Computed values

Compound & Space group & System & Method & Remark & Result \\
\hline
Ruddlesden-Popper strontium orthotitanate & I4/mmm, #139 & Cd-for-Ti substitution, 1 out of 5 & GGA-PBEsol & - & net spin moment of the cell 2 μB; largest spin moment on one atom 0.292 μB \\
TaLaCa2N4 & Pmn21, #31 & neutral vacant Ta site, 32 atoms/cell & vdW-DF-cx & - & net spin moment of the cell 5 μB; largest spin moment on one atom 0.617 μB \\
rhombohedral β-CuCNS & - & Mo-for-Cu substitution, 1 out of 8 & HSEsol & - & net spin moment of the cell 1 μB; largest spin moment on one atom 0.414 μB \\
alpha-quartz silicon dioxide & - & Li-for-Si substitution, Li doping level: 8.33% & r²SCAN & - & net spin moment of the cell 3 μB; largest spin moment on one atom 0.669 μB \\
PtTiSr2O6 & I4/m, #87 & Bi-for-Pt substitution, 1 out of 4 & GGA-PBEsol & doubtful & net spin moment of the cell 0.105 μB; largest spin moment on one atom 0.016 μB \\
Mo2Se3Te & Imm2, #44 & Bi-for-Mo substitution (site 2 of 3), Bi doping level: 25% & DFT-LDA & doubtful & net spin moment of the cell 0.269 μB; largest spin moment on one atom 0.130 μB \\
SnMgC2O6 & R-3, #148 & Al-for-C substitution, 1 out of 14 & AK13 & - & net spin moment of the cell 0.999 μB; largest spin moment on one atom 0.138 μB \\
PbK4F6 & R-3c, #167 & neutral vacant K site (8-fold site), 44 atoms/cell & DFT-LDA & - & net spin moment of the cell 1 μB \\
Al4N3P & Pm & Si substituting for P, 1 in 4 & GGA-PBEsol & doubtful & net spin moment of the cell 0.184 μB; largest spin moment on one atom 0.011 μB \\
potassium magnesium chloride & P4/mbm, #127 & neutral vacant Cl site (4-fold site), 40 atoms/cell & r²SCAN & - & net spin moment of the cell 1 μB; largest spin moment on one atom 0.064 μB \\
Cs3PoSe & P-6, #174 & Sb-for-Po substitution (site 2 of 2), 1 out of 6 & DFT-LDA & - & net spin moment of the cell 1 μB; largest spin moment on one atom 0.698 μB \\
pseudobrookite magnesium dititanate & - & P-for-O substitution (next to 1 Mg and 3 Ti), 1 out of 30 & GGA-PBEsol & - & net spin moment of the cell 1 μB; largest spin moment on one atom 0.408 μB \\